Computed values

Ti2CH (No. 166) by DFT (r2SCAN) → bulk modulus 171 GPa
Li2Cd2O3 (No. 12) by DFT (r2SCAN) → bulk modulus 74 GPa